DFT results

MgMnS2 in Pm by PBE -> unit cell dimension a 6.169 Å, b 3.531 Å, lattice constant c 6.852 Å
Pb5SSe2Te2 in R3m, (010) surface, 6.6 Å film by PBE (remark: doubtful: it includes the strain energy of another functional's geometry) -> surface energy 0.40 J m⁻²
Hg₄ZnSe₅ in #160, (112̄0) surface, film thickness 4.4 Å by PET-OMAD-S (machine-learned potential) -> surface energy 0.17 J m⁻²
Sn₄Ge₃ in #12, (001) surface, film thickness 18.4 Å by r2SCAN (remark: doubtful: it includes the strain energy of another functional's geometry) -> surface energy 0.23 J m⁻²